First-principles data

With MACE-MPA-0+D3(BJ) (machine-learned potential), we obtain for Mg₂GeSiAs₄ in I4̄, tetragonal an elastic constant C44 of 34.43 GPa, a highest zone-centre vibration of the computed cell of 382.1 cm⁻¹, a Poisson's ratio (Hill average) of 0.353, a longitudinal speed of sound in a polycrystal of 4.915 km/s, a transverse speed of sound in a polycrystal of 2.343 km/s and an elastic Debye temperature of 272.6 K.